Calculated properties

At the HISS level, N on the O site (NO) in A-lanthanum(III) oxide (total magnetization (μB): 2 for q = +3, 1 for q = +2) (remark: one charge is never the lowest (negative U); such values missed their lab check) shows a relaxation energy in charge state +3, from the equilibrium geometry of charge state +2 of 1.45 eV, a HR factor, q = +3, starting at the q = +2 geometry of 53, an effective phonon energy ħΩ in charge state +3, along the +3/+2 configuration coordinate of 24 meV, a relaxation energy in charge state +2, from the equilibrium geometry of charge state +3 of 1.38 eV, a HR factor, q = +2, starting at the q = +3 geometry of 55 and an effective phonon energy ħΩ in charge state +2, along the +3/+2 configuration coordinate of 22 meV.
According to HSE06 on r2SCAN+rVV10 geometries, wurtzite GaN co-doped with Mg (25% of cation sites) and Ge (25% of cation sites) (zero stress, one Ga24Mg12Ge12N48 SQS supercell, coherent switching path through the planar layered-hexagonal structure) has a calculated bandgap energy (at the transition state) of 1.9 eV.
According to r2SCAN, (100) cleavage through a layer of substitutional Ti on Cu sites in cubic Cu (copper) [No. 225] (3.92 Ti atoms/nm² (1 per 4 primitive surface cells), charge-neutral supercell, cleaved between atomic layers 1.79 Å apart) (remark: this method missed its lab check) has a change in relaxed cleavage energy per titanium atom (energy of segregation from the crystal to the cleaved surface, negative means embrittlement) of 0.06 eV and a relative shift of the relaxed separation work from the pure-crystal value of 1.1 %.
According to ωB97M-V/SMD//B3LYP-D4, the aqueous cleavage of the Si-Sb bond of SiF3-SbH2 (a cluster model of antimony-doped silicon) by HF2⁻ (3 further explicit waters, etchant at 1 mol/L, associative path) (remark: this method missed its lab check; the change with temperature is unreliable) has a Δ‡G at 80 °C (greatest increase from the reactants or any preceding local minimum) of 34.9 kJ/mol and a common logarithm of the transition-state theory (TST) rate per bond per second in 1 molar etchant at 80 °C of 7.7.